Calculated properties

At the HSE06 level, Zn5CdGeO8 in Immm shows a ΔEf of -1.44 eV atom⁻¹.

According to GGA-PBEsol, Mn6InGa3Al2 in Cm has a volume per atom of 13.4 Å³ per atom.

According to r²SCAN, Cd3SSe2 in P3m1 (uniaxially strained by +3.6% along [0001], zero transverse strain) has a mean nearest-neighbour (NN) spacing of 2.634 Å, a shortest bond length from Se to its first coordination sphere of 2.668 Å and a longest Se–neighbour distance in the first coordination sphere of 2.712 Å.

According to r²SCAN, Mg4Bi3SbO14 in C2/m has an average distance from the Mg site to the atoms in its nearest-neighbour shell of 2.296 Å.